Simulation summary

hexagonal Bi2Si3O9 [P6_3/m, No. 176], (10-10) face, against: GaN by HSE06, as a correction to r2SCAN -> HSE06 ionization potential 8.46 eV, EA (HSE06) 3.19 eV
monoclinic Ni2Rh3 [C2/m, No. 12], (110) face by r²SCAN -> WF 4.69 eV
TlMgBr3 [Cmcm] by r²SCAN -> density 5.40 g/cm^3, ΔE vs. competing phases 16 meV/atom, E_coh 2.97 eV atom⁻¹
hexagonal scandium trialuminide [P6_3/mmc, No. 194] by r²SCAN -> minimum site-exchange energy of two unlike atoms 2.28 eV
triclinic Mo11NiSi24 [P1, No. 1] by r²SCAN -> density 6.21 g/cm^3, ΔE vs. competing phases 90 meV/atom, E_coh 5.33 eV atom⁻¹
rock-salt barium oxide by GGA-PBEsol -> density 6.15 g/cm^3, ΔE vs. competing phases -463 meV/atom; vs measured: density = 6.001 g/cm³ (rock salt, 296 K, X-ray density)
tetragonal MnIr4 [I4/m, No. 87], (231) face by r²SCAN -> surface energy γ 2.62 J/m2
high-pressure orthorhombic iron tetraphosphide by r²SCAN -> density 4.24 g/cm^3, ΔE vs. competing phases 27 meV/atom, E_coh 3.97 eV atom⁻¹; vs measured: density = 4.22 g/cm³ (orthorhombic high-pressure (p), 298 K, X-ray density)